Computed values

When Li2ZnBr2I2 (P1, triclinic) ([010] axis strained uniaxially by +2%) is calculated with SG4, the electron band mass is 0.38 m_e.

When HoCo3Cu2 (P6/mmm, hexagonal) is calculated with r2SCAN, the magnetic moment per atom is 1.38 μ_B/atom.

When Ca2TaCo4Si3 (P-4m2, tetragonal) is calculated with PBEsol, the mean atomic volume is 15.1 Å³ per atom.

When bismuth arsenate (I41/amd, tetragonal) is calculated with HSE06, the median photon energy hν for optical transitions is 8.977 eV.